{"formula": "gas-phase electron-impact reaction e + SnH3 → SnH2⁺ + H + 2e with the cation as loosely bound fragments", "xc": "B2GP-PLYP-D3(BJ)//ωB97X-D3(BJ)", "remark": "not checked against measurements", "thermochemical reaction threshold ΔE(0 K) [eV]": 9.56}
{"formula": "dipolar dissociation (DD) channel e⁻ + BCl2(OH2) → Cl⁻ + [BCl(OH2)]⁺ + e⁻ (gas phase)", "xc": "PBE0-D3(BJ)//ωB97X-D3(BJ)", "remark": "not checked against measurements", "thermochemical reaction threshold ΔE(0 K) [eV]": 7.53}
{"formula": "gas-phase dissociative electron attachment e⁻ + Ru(Me-amd)2(CO)2 → Ru(Me-amd)(CO)2 + Me-amd⁻", "case": "Me-amd: N,N'-dimethylacetamidinato", "xc": "B2GP-PLYP-D3(BJ)//ωB97X-D3(BJ)", "remark": "not checked against measurements", "thermochemical reaction threshold ΔE(0 K) [eV]": 1.54}
{"formula": "dipolar dissociation (DD) channel e⁻ + CHFClBr → H⁻ + [CFClBr]⁺ + e⁻ (gas phase)", "xc": "CCSD(T)//ωB97X-D3(BJ)", "remark": "not checked against measurements", "thermochemical reaction threshold ΔE(0 K) [eV]": 11.51}
{"formula": "gas-phase dissociative ionization e⁻ + Al(tBu)2 → Al(tBu) + tBu⁺ + 2 e⁻", "xc": "r²SCAN-D4//ωB97X-D3(BJ)", "remark": "not checked against measurements", "thermochemical reaction threshold ΔE(0 K) [eV]": 8.15}
{"formula": "the gas-phase ion-pair formation e⁻ + OsOF4 → OsF4⁻ + O⁺ + e⁻", "xc": "B2GP-PLYP-D3(BJ)//ωB97X-D3(BJ)", "remark": "not checked against measurements", "thermochemical reaction threshold ΔE(0 K) [eV]": 14.71}
{"formula": "gas-phase Cl⁺ formation via e⁻ + MgCl → Mg + Cl⁺ + 2e⁻", "xc": "CCSD(T)//ωB97X-D3(BJ)", "remark": "not checked against measurements", "thermochemical reaction threshold ΔE(0 K) [eV]": 16.10}
{"formula": "process AlH2Br(g) + e⁻ → AlH2(g) + Br⁺(g) + 2e⁻", "xc": "r²SCAN-D4//ωB97X-D3(BJ)", "remark": "not checked against measurements", "thermochemical reaction threshold ΔE(0 K) [eV]": 16.19}